Simulation summary

We ran DFT-r2SCAN on LiPaAsO [P4/nmm] and found that its net moment is 0.25 μB/atom.
When Ni₄Ta₂O₉ [P3̄c1, #165] is calculated with r2SCAN+U, the net moment is 0.00 μB/atom.
When CoRu₂Al₃ [P4/mmm, #123] is calculated with DFT-r2SCAN, the net moment is 0.00 μB/atom.
We ran DFT-r2SCAN on CoRh₂PtAl₄ [R3̄m, #166] and found that its net moment is 0.20 μB/atom.
We ran DFT-r2SCAN on La8ScMg2 [C2/m] and found that its net moment is 0.03 μB/atom.
We ran DFT-r2SCAN on Mn2FeB2 [P4/mbm] and found that its net moment is 1.31 μB/atom.
We ran r2SCAN+U on NiCr₃(OH)₆Cl₂ [R3̄m, #166] and found that its net moment is 0.56 μB/atom.
We ran r2SCAN+U+rVV10 on TlMnNpCl₆ [P3̄1c, #163] and found that its net moment is 0.11 μB/atom.